* SiH3CH3 on Si-terminated tetragonal MoSi2(112) in the presence of preadsorbed oxygen (12.1 × 10¹⁴ atoms/cm²), cell cross-section 1.24 nm^2: rev-vdW-DF2 (remark: the surface itself rearranges; the layer has a lower arrangement that the search missed; may include a further rebuilding of the surface) q_Bader(ads) 0.07 e, adsorption-induced work function change -0.83 eV, largest harmonic frequency of the adsorbed species 3040 cm-1